amorphous InGaZnO<sub>4</sub> cooled from the melt at 270 K/ps, O atom (bonded to 1 In, 2 Ga and 1 Zn; 3.88 Å from the defect) at an O vacancy (charge 0; the missing O was bonded to 2 In and 1 Ga; nearest metals In at 1.7 Å, In at 1.8 Å, Ga at 2.4 Å, Ga at 3.5 Å and In at 3.7 Å) by LAK on r2SCAN geometries (remark: such values missed their lab check; a learned potential made the glass; includes a lasting rearrangement of the glass) → quadrupole coupling C_Q of ¹⁷O -2.70 MHz
alpha-quartz SiO2 [P3221], B on Si's site, net spin 2 μB at charge +1 and 1 μB at charge 0, in a metastable form at charge 0 by r²SCAN (remark: the same atoms are lower as another defect; one charge would lose its carrier to a band; from an extrapolated curve; such barriers missed their lab check, and real ones can be far lower) → classical capture barrier from the configuration-coordinate curves (hole capture at charge 0) 0.21 eV, Marcus capture barrier (hole capture at charge 0) 0.22 eV
amorphous mixed oxide of indium, gallium and zinc in the atomic proportions 10:1:1, In atom (bonded to 5 O; 2.83 Å from the defect) at an O vacancy (charge +2; the missing O was bonded to 4 In; nearest metals In at 2.3 Å, In at 2.4 Å, In at 2.4 Å, In at 2.8 Å and In at 3.4 Å) by r²SCAN (remark: not checked against measurements; a learned potential made the glass; without the cell's charged background, about 0.2 eV higher per unit of positive charge; with the core hole its sign may differ) → initial-state In 1s binding-energy shift (relative to its element's mean in the defect-free film) 0.27 eV, initial-state In 1s binding-energy shift (relative to the same atom without the defect) 0.31 eV
rutile titania, silver atom occupying a titanium lattice site (AgTi), net spin 0 μB at charge -1 and 1 μB at charge -2, in a metastable form at charge -2 by HSE06 + one-dimensional multiphonon theory (remark: the spin is unsure; a lower electronic state was found; depends on the cell's size; depends on where the coupling is taken; such values missed their lab check badly, and real capture can be far faster) → direct multiphonon capture cross-section at 300 K (electron capture at charge -1) 6.7e-19 cm², direct multiphonon capture cross-section at 150 K (electron capture at charge -1) 2.6e-19 cm², direct multiphonon capture cross-section at 450 K (electron capture at charge -1) 1.8e-18 cm², direct multiphonon capture coefficient at 300 K (electron capture at charge -1) 8.3e-12 cm³/s, activation energy of the capture cross-section near 300 K (electron capture at charge -1) 0.06 eV
aluminium nitride (AlN) [P6<sub>3</sub>mc, hexagonal], N recoil, wurtzite structure, bonded to 4 Al, 192-atom cell at 0 K, kicked about 3° off the line of one of its bonds, towards that neighbour, 3° from pointing at a bonded neighbour, 71° from the c axis, on a line that passes 0.1 Å from the Al atom 1.9 Å ahead, one trajectory after a recoil of 39.1 eV by RPBE on r2SCAN geometries (remark: not checked against measurements) → potential energy over the perfect crystal's (at the trajectory's highest frame) 27.62 eV
gas-phase reaction TiCl3(iPr-amd) → TiCl3 + iPr-amd, iPr-amd: N,N'-diisopropylacetamidinato by a collision-limit estimate on CCSD(T)//PBE0-D3(BJ) (remark: not checked against measurements) → log10 of an upper bound on the high-pressure rate constant in s⁻¹ (200 °C) -20.1, log10 of an upper bound on the high-pressure rate constant in s⁻¹ (300 °C) -13.0, log10 of an upper bound on the high-pressure rate constant in s⁻¹ (400 °C) -8.1
H solute at the (11-21)[1-100] STGB in hcp Ru, interstitial, 4.77 solute atoms per nm² by r2SCAN + Landauer transport (remark: this method missed its lab check on pure metals' clean boundaries; the solute hardly binds there; the solute's site lies off the boundary plane) → specific resistance added to the clean boundary's 0.048 fΩ m², specific resistance 0.443 fΩ m², mean electron reflection probability 41.0 %, Landauer conductance per area 0.9256 ×10¹⁵ S/m²
dissociative (e,2e) reaction of gas-phase RhO leading to O⁺ and atomic Rh by r2SCAN-D4//ωB97X-D3(BJ) (remark: not checked against measurements; a ground state's spin is unsure; an atom's spin-orbit lowering may be too small) → thermochemical threshold energy at 0 K 18.10 eV
gas-phase reaction Zr(NMe2)3(OiPr) → ZrH(NMe2)3 + Me2CO by ωB97M-V//PBE0-D3(BJ) (remark: not checked against measurements) → reaction enthalpy at 298 K 215.4 kJ/mol, Gibbs energy of reaction at 298 K and 1 bar 167 kJ/mol, Gibbs energy of reaction at 500 K and 1 bar 130 kJ/mol, Gibbs energy of reaction at 700 K and 1 bar 94 kJ/mol
a free-standing (011) film of 12 cation layers cut from polar orthorhombic (Pca21) HfO2, polar axis c, with 1 × (OH⁻ added on the positive face and H⁺ added on the negative face) per 37 Å² cell by r2SCAN on r2SCAN+rVV10 geometries (remark: not checked against measurements; sensitive to the arrangement of H) → vacuum level at the polarization's positive face minus that at its negative face 1.50 eV
monolayer WS<sub>2</sub> capped with amorphous HfO<sub>2</sub>, O atom (bonded to 3 Hf at 2.15 to 2.31 Å; 0.0 Å from the defect's centre; 2.0 Å into the amorphous HfO2 from the interface) at an O dangling bond (backed by three Hf) (charge -1; 2.0 Å into the amorphous HfO2 from the interface) in a stack by r2SCAN ΔSCF on HSE06+D3(BJ) geometries (remark: atoms' shifts narrowly missed their lab check; one small model of the interface) → core-level O 1s binding-energy shift (relative to the mean line inside the amorphous HfO2 without the defect) -0.67 eV
dissociation step *CHNCH<sub>2</sub>CH<sub>2</sub>N → *NCH<sub>2</sub>CH<sub>2</sub>N + *CH on the (110) facet of NiAl terminated by both Al and Ni by rev-vdW-DF2 → C-N distance in the transition state (breaking bond) 1.88 Å, magnitude of the transition state's imaginary frequency (rigid slab) 416 cm-1, net Bader charge on the adsorbate in the transition state -3.12 e, zero-point correction to the forward barrier -0.10 eV